First-principles data

Within DD-RSH-CAM, Zn_Al in YAG (Y3Al5O12) (24d site, 4-fold O coordination, mean distance 1.77 Å) (remark: this method missed its lab check on levels) is found to have a zero-phonon line (ZPL) for electron capture at q = 0 of 5.94 eV, a Franck-Condon shift dFC for capture of an electron by a center of charge 0 of 1.62 eV, an average phonon energy for electron capture in charge state 0 of 58 meV, a Huang–Rhys factor (lower bound) for electron capture in the 0 charge state of 28.0, a classical energy barrier to non-radiative electron capture by the defect in charge state 0 of 2.89 eV and a peak emission energy Eem for electron capture at charge 0 (if radiative) of 4.32 eV.